monoclinic nickel trialuminide (NiAl3) [P21/m], (010) surface plane, 7.2 Å slab
functional: PBEsol
E_vac − EF: 4.3 eV

monoclinic indium gallium aluminum arsenide InGaAlAs3 [Cm], Sn(Ga) center (site 2 of 2), 1/6 substitution
functional: r2SCAN
energy of substitution: 1.6 eV

monoclinic sodium antimonite (NaSbO2) [C2/c]
functional: LDA
ΔHf: -1.6 eV atom⁻¹

tetragonal Mn-Co-Al compound MnCoAl2 [P4/mmm]
functional: r2SCAN
remark: doubtful
electronic density of states near the Fermi level (within about 0.4 eV): 0.461 states/eV per atom
spin polarization near the Fermi level: -49.58 %
highest spin moment of any atom: 2.783 Bohr magnetons